DFT results

InSI [P21/c, No. 14] by r2SCAN+rVV10 → magnetic moment per atom 0.00 μ_B/atom
PdCu3 [Fm-3m] by GGA-PBE → ρ_calc 9.54 g/cm³, signed distance to the hull of all other phases (positive above) 46 meV atom⁻¹, cohesive energy (E_coh) 3.63 eV per atom, DOS at EF 0.35 per eV per atom
CaCuSi [P63/mmc] by r2SCAN meta-GGA → ρ_calc 3.63 g/cm³, signed distance to the hull of all other phases (positive above) 12 meV atom⁻¹, cohesive energy (E_coh) 3.97 eV per atom, DOS at EF 0.62 per eV per atom
Y2BrF5 [P-3, No. 147] by r2SCAN meta-GGA → bulk modulus 41 GPa
LaSeF [P63/mmc, No. 194] by r2SCAN meta-GGA → magnetic moment per atom 0.00 μ_B/atom
IrGa3 (111) surface [Cmcm, No. 63] by RPBE → H adsorption energy (RPBE) -0.15 eV
ordered Ga0.75Al0.25Sb [P-43m, No. 215] by r2SCAN+rVV10 → magnetic moment per atom 0.00 μ_B/atom
Pr3FeAl3Si2 [P-62m] by r2SCAN meta-GGA → E_f -0.55 eV per atom